formula & symmetry & case & experimental value & method & remark & result \\
\hline
Rb$_2$PbZnF$_6$ (rubidium lead zinc fluoride) & No. 225 & - & - & DFT-r2SCAN & - & harmonic average of the effective mass of holes over crystal directions 0.861 m_e \\
intermetallic HfPt$_2$Au & No. 139 & -1% biaxial strain in the (001) plane & - & DFT-HSE06 & - & calculated band gap E$_g$ 0.00 eV \\
intermetallic La$_3$FeBi & No. 160 & -2% biaxial strain in the (0001) plane & - & HSE12s+SOC & - & D(E) averaged from about 0.2 eV below to about 0.2 eV above E$_F$ 0.683 states/eV per atom; strain energy per atom 8.177 meV/atom; average in-plane normal stress (+ tensile, − compressive) -2.377 GPa \\
MgAg$_2$SnS$_4$ (magnesium silver tin sulfide) & No. 111 & -3% biaxial strain in the (001) plane & - & PET-OMat-S (machine-learned potential) & - & minimum optical phonon frequency ω$_{min}$ at the Γ point (imaginary modes negative) 30.95 1/cm \\
ordered Ba$_{0.25}$Sr$_{0.75}$NiSi & No. 107 & at 3 GPa & - & DFT-r2SCAN & - & calculated band gap E$_g$ 0.00 eV \\
RuPSe & No. 14 & +1.5% biaxial strain in the (001) plane & - & DFT-PBEsol & - & minimum optical phonon frequency ω$_{min}$ at the Γ point (imaginary modes negative) 131.7 1/cm \\
ordered NaGaSTe$_{0.5}$Se$_{0.5}$ & No. 6 & - & - & DFT-r2SCAN & - & calculated band gap E$_g$ 0.94 eV \\
V2GaC & R3m & - & - & r2SCAN+SOC & - & calculated band gap E$_g$ 0.00 eV \\
EuB$_2$ (europium boride) & No. 139 & - & - & DFT-HSE06 & not the ground state & C44 -63.90 GPa; largest local spin magnetic moment μ$_{spin}$ 6.285 μ_B \\
Mg3Cd3Pt4Au2 & I4/mmm & - & - & DFT-PBEsol & - & isotropic aggregate V$_S$ 1.885 km s⁻¹; θ$_D$^el 247.2 K \\
Si$_3$C & No. 164 & +3% uniaxial strain along [11-20], other dimensions held & - & MEAM (force field) & - & minimum optical phonon frequency ω$_{min}$ at the Γ point (imaginary modes negative) -40.31 1/cm \\
ordered Mg$_{0.25}$Cd$_{0.25}$Hg$_{0.5}$Se & No. 121 & -1.6% uniaxial strain along [100] & - & PET-OMAD-S+D3(BJ) (machine-learned potential) & - & strain energy per atom 0.375 meV/atom; axial stress under uniaxial loading (tensile positive) -0.278 GPa \\
BaSrCaWO$_6$ & No. 82 & - & - & DFT-PBEsol & - & E$_{form}$ -2.91 eV/atom \\
Sc3TiSn2N2 & P3m1 & - & - & DFT-PBEsol & - & bulk modulus K 126 GPa \\
Pb$_6$SnTe$_7$ (lead tin telluride) & No. 166 & - & - & r2SCAN+rVV10 & doubtful: it includes the strain energy of another functional's geometry & E$_{form}$ -0.46 eV/atom \\
Sc$_2$SiTe & No. 166 & - & - & DFT-HSE06 & - & minimum optical phonon frequency ω$_{min}$ at the Γ point (imaginary modes negative) 132.7 1/cm \\
Sc2ZrGaC & P4/mmm & - & - & r2SCAN+D3(BJ)-ATM & - & calculated band gap E$_g$ 0.00 eV \\
ScHfSnN (scandium hafnium tin nitride) & No. 187 & - & - & SevenNet-0 (machine-learned potential) & - & C44 43.97 GPa; Poisson's ratio (Hill) 0.360; longitudinal wave speed c$_L$ in a polycrystal 4.801 km s⁻¹; isotropic aggregate V$_S$ 2.248 km s⁻¹; θ$_D$^el 292.7 K \\
HfNbZnIn & P4mm & - & - & mBEEF & - & calculated band gap E$_g$ 0.00 eV \\
calcium tin oxide & No. 74 & - & CaSnO3 (perovskite, Pnma): optical gap = 4.44 eV & DFT-HSE06 & - & calculated band gap E$_g$ 3.92 eV \\
GaBP$_2$ & No. 8 & - & - & DFT (LDA) & - & bulk modulus K 121 GPa \\
FeGaSi (iron gallium silicide) & No. 216 & - & - & r2SCAN-L & doubtful: a missing or small moment may come from starting with too little spin, or none & volume per atom 14.0 Å3/atom \\
CuZnHgBS4 & I-4 & - & - & DFT-PBEsol & without LO-TO splitting & ω$_{max}$(Γ) 644 1/cm \\
zirconium orthosilicate & No. 186 & - & - & evGW0@r2SCAN & - & calculated min. direct gap 7.333 eV \\